When the reaction W-O + NH3 → W-NH2 + H-O of one molecule with one W-O bond in non-crystalline WO3 (at one 1.94 Å bond picked for a low transition state, with the attacked W bonded to 5 O, and the leaving O to 2 W at an angle of 105° to the bond) is calculated with transition-state theory on r2SCAN+rVV10 (remark: not checked against measurements; a learned potential made the glass; other bonds change too; its cells are open ones, with large voids; the search is unsure in glasses with a metal; counted from a lower form of the glass; no tunnelling or back reaction), the log10 of the rate per bond in s⁻¹ (in equilibrium with the gas at 1 bar, 400 °C) is 5.0 and the log10 of the rate per bond in s⁻¹ (in equilibrium with the gas at 1 bar, 900 °C) is 7.6.
When a Sn atom (bonded to 4 N, and to O of the surface) of intact adsorbed Sn(NMe2)4 on hydroxylated monoclinic HfO2(-111), with 2.3 terminal OH and 2.3 bridging OH per nm² (coverage 0.76 per nm²) is calculated with r2SCAN ΔSCF on r2SCAN+rVV10 geometries (remark: not checked against measurements; at best metastable, as a reacted form is lower), the core-level Sn 3d5/2 binding-energy shift (relative to Sn bonded to 4 N in gaseous Sn(NMe2)4) is -0.23 eV, the initial-state part of the Sn 3d5/2 shift (relative to Sn bonded to 4 N in gaseous Sn(NMe2)4) is 0.79 eV and the final-state (screening) part of the Sn 3d5/2 shift (relative to Sn bonded to 4 N in gaseous Sn(NMe2)4) is -1.02 eV.
We ran harmonic transition-state theory on optB88-vdW//rev-vdW-DF2 on Ru(CO)4* → Ru(CO)3* + CO* on Ru(0001) precovered with 9.8 H atoms/nm² (1.02 nm² cell) (remark: the same calculation in rev-vdW-DF2 missed its lab check on clean surfaces' barriers; may be too fast, as any rise to the separated fragments isn't counted) and found that its log10 of the reaction probability per collision from the gas (300 °C, if the layer doesn't block it) is 0.0.
When Sc(N(CH3)2)3 adsorbed on Al/Sc-terminated Al3Sc(111) precovered with 10.3 Sc per nm² (2.03 nm² cell) is calculated with RPBE//rev-vdW-DF2 (remark: the same calculation in rev-vdW-DF2 missed its lab check on clean surfaces), the adsorption energy (negative if bound) is -3.11 eV and the change in adsorption energy from the clean surface (positive if weaker) is -2.37 eV.
We ran r2SCAN molecular dynamics on the recoil ejection of CuO from the surface of initially bare Cu(111), then modified (added O: 4.6 per nm²) (kick along the outward normal to the group CuO as a whole with ligands that it shared with its neighbours, which has 9 Cu-Cu and 2 O-Cu bonds to the surface and whose Cu lies 1.10 Å below the highest atom, 0.66 nm² cell at 0 K, one trajectory after a recoil of 7.869 eV) and found that its force pulling the CuO back (at 13.34 fs) is 3.02 eV/Å, its force pulling the CuO back (at 26.01 fs) is 3.26 eV/Å, its force pulling the CuO back (at 41.71 fs) is 3.64 eV/Å, its force pulling the CuO back (at 61.47 fs) is -1.05 eV/Å, its force pulling the CuO back (at 81.3 fs) is 1.62 eV/Å and its force pulling the CuO back (at 99.22 fs) is 2.72 eV/Å.
When an O atom (bonded to 3 In and 1 Zn; 3.97 Å from the defect) at an O vacancy holding two H (charge 0; as two H on metals; the missing O was bonded to 2 In, 1 Ga and 1 Zn; nearest metals Zn at 2.1 Å, Ga at 2.1 Å, In at 2.2 Å, In at 2.3 Å and In at 3.4 Å) in amorphous In-Ga-Zn oxide (In:Ga:Zn = 5:1:3) is calculated with LAK on r2SCAN geometries (remark: such values missed their lab check; a learned potential made the glass), the quadrupole coupling C_Q of ¹⁷O is 1.93 MHz.
When Ni on Al's site in Ga3AlP4 (P-43m) (an ordered alloy) is calculated with DD-RSH-CAM (remark: this method missed its lab check on levels), the zero phonon line (electron capture at charge 0) is 2.13 eV, the relaxation energy (electron capture at charge 0) is 0.14 eV, the mean phonon energy (electron capture at charge 0) is 37 meV, the lower bound on the Huang Rhys factor (electron capture at charge 0) is 3.9, the classical barrier to nonradiative capture (electron capture at charge 0) is 6.91 eV and the emission peak if radiative (electron capture at charge 0) is 1.99 eV.
We ran HSE06 on r2SCAN geometries on an O atom (bonded to 1 In and 3 Zn; 3.43 Å from the defect) at an O vacancy holding one H (charge +1; as H on metal; the missing O was bonded to 3 In and 1 Zn; nearest metals In at 2.0 Å, Zn at 2.3 Å, In at 2.4 Å, In at 2.5 Å and Zn at 2.8 Å) in amorphous In-Ga-Zn oxide (In:Ga:Zn = 2:1:3) (remark: such values missed their lab check; a learned potential made the glass) and found that its quadrupole coupling C_Q of ¹⁷O is 2.73 MHz.